At the LDA level, O substituting for F (site 5 of 6) in NaAgF2 [Pm] (8.33% O) shows a net magnetic moment of the simulation cell (spin only) of 1 μB and a highest spin moment of any atom of 0.407 μB. At the r²SCAN+rVV10 level, a neutral Os-on-P antisite defect in marcasite-type osmium diphosphide (24-site supercell) (remark: doubtful: the moment doesn't fit the electron count, so bands are partly filled on this k-mesh) shows a net magnetic moment of the simulation cell (spin only) of 1.296 μB and a highest spin moment of any atom of 0.634 μB. At the PBEsol+D3(BJ) level, the neutral Mg vacancy in MgCu<sub>2</sub>O<sub>4</sub> [C2/c, #15] (28-site supercell) shows a net magnetic moment of the simulation cell (spin only) of 1.998 μB and a highest spin moment of any atom of 0.168 μB. According to LDA, a neutral Ca-on-Cu antisite defect in CaCuF<sub>4</sub> [I4/mcm, #140] (24-site supercell) has a net magnetic moment of the simulation cell (spin only) of 3 μB and a highest spin moment of any atom of 0.655 μB. According to r²SCAN+rVV10, a neutral S self-interstitial in manganese monosulfide (MnS) [R-3m, #166] (28-site supercell) has a net magnetic moment of the simulation cell (spin only) of 0.000 μB and a highest spin moment of any atom of 4.232 μB. According to r²SCAN+D3(BJ), a N-on-S substitution in In<sub>2</sub>SeS [P6<sub>3</sub>mc, #186] (1-in-8 replacement) has a net magnetic moment of the simulation cell (spin only) of 1 μB and a highest spin moment of any atom of 0.509 μB. According to PBEsol, the neutral Ga vacancy (site 1 of 5) in Ga<sub>5</sub>AlP<sub>6</sub> [P3m1, #156] (48-site supercell) (remark: doubtful) has a net magnetic moment of the simulation cell (spin only) of 0.944 μB. At the PBE+D3(BJ) level, a Sb-on-Sn substitution in Sn<sub>2</sub>GeSiO<sub>8</sub> [C2, #5] (1-in-4 replacement) shows a net magnetic moment of the simulation cell (spin only) of 1 μB and a highest spin moment of any atom of 0.202 μB. At the LDA level, a neutral Li interstitial in LiZnPS4 [I-4] (35-atom cell) (remark: doubtful) shows a net magnetic moment of the simulation cell (spin only) of 0.001 μB and a highest spin moment of any atom of 0.000 μB. At the PBEsol level, a N-on-O substitution (next to 3 Ga) in GaAlO<sub>3</sub> [Cm, #8] (8.33% N-doped) shows a net magnetic moment of the simulation cell (spin only) of 0.999 μB and a highest spin moment of any atom of 0.547 μB. According to revPBE+D3(BJ), a Te-on-Br substitution in LiH<sub>2</sub>OBr [Cmcm, #63] (25% Te-doped) (remark: doubtful) has a net magnetic moment of the simulation cell (spin only) of 0.332 μB and a highest spin moment of any atom of 0.271 μB. At the PBE level, a neutral N self-interstitial in Al<sub>2</sub>NP [R3m, #160] (28-site supercell) (remark: doubtful: the moment doesn't fit the electron count, so bands are partly filled on this k-mesh) shows a net magnetic moment of the simulation cell (spin only) of 0.552 μB and a highest spin moment of any atom of 0.047 μB. According to LDA, a Br-on-S substitution in MoSSe [P-3m1, #164] (1-in-8 replacement) (remark: doubtful) has a net magnetic moment of the simulation cell (spin only) of 0.000 μB and a highest spin moment of any atom of 0.000 μB. According to PBE, a Ga-on-Si substitution (site 1 of 2) in HfZrSi<sub>2</sub>O<sub>8</sub> [I-4, #82] (1-in-4 replacement) has a net magnetic moment of the simulation cell (spin only) of 1 μB and a highest spin moment of any atom of 0.088 μB. According to LAK, Si substituting for N in AlN [F-43m] (1 in 16) has a net magnetic moment of the simulation cell (spin only) of 1 μB and a highest spin moment of any atom of 0.222 μB. According to PBEsol, a C-on-N substitution (site 3 of 4) in Y<sub>6</sub>InAlN<sub>8</sub> [C2/m, #12] (6.25% C-doped) has a net magnetic moment of the simulation cell (spin only) of 1 μB and a highest spin moment of any atom of 0.336 μB. At the PBE0 level, a Ge-on-Al substitution in MgScAlO<sub>4</sub> [R3m, #160] (+0.5% biaxial strain in the (0001) plane (indexed on the ordered cell), 1 in 4) (remark: doubtful) shows a net magnetic moment of the simulation cell (spin only) of 0.500 μB and a highest spin moment of any atom of 0.155 μB. According to r2SCAN, a Mn-on-Mo substitution in MoAlB [C2/c, #15] (1-in-10 replacement) (remark: doubtful) has a net magnetic moment of the simulation cell (spin only) of 2.687 μB. According to PBE, a neutral S-on-Mg antisite (site 3 of 3) in Mg6ZnS7 [R-3m] (42-atom cell) has a net magnetic moment of the simulation cell (spin only) of 2 μB and a highest spin moment of any atom of 0.571 μB. At the r2SCAN level, a neutral interstitial H atom (H_i) in AuCrS2 [R-3m] (32 atoms/cell) (remark: doubtful) shows a net magnetic moment of the simulation cell (spin only) of 0.006 μB and a highest spin moment of any atom of 2.963 μB. At the r2SCAN level, the neutral Na vacancy (4-fold site) in disodium chromate (Na<sub>2</sub>CrO<sub>4</sub>) [Cmcm, #63] (28-site supercell) (remark: doubtful) shows a net magnetic moment of the simulation cell (spin only) of 1 μB. According to PBE, a neutral In-on-P antisite in InAlPAs [R3m] (28-atom cell) (remark: doubtful) has a net magnetic moment of the simulation cell (spin only) of 0.460 μB and a highest spin moment of any atom of 0.068 μB. At the PBEsol level, a Fe-on-Ga substitution (site 2 of 2) in Ga<sub>3</sub>AlAs<sub>4</sub> [P-4m2, #115] (+1% biaxial strain in the (001) plane, 1/12 doping) (remark: doubtful: the moment doesn't fit the electron count, so bands are partly filled on this k-mesh) shows a net magnetic moment of the simulation cell (spin only) of 3.593 μB and a highest spin moment of any atom of 2.719 μB. According to TPSS, a Bi-on-W substitution (site 1 of 2) in a sheet of W<sub>2</sub>MoS<sub>6</sub> (25% Bi-doped) (remark: doubtful) has a net magnetic moment of the simulation cell (spin only) of 0.195 μB and a highest spin moment of any atom of 0.078 μB.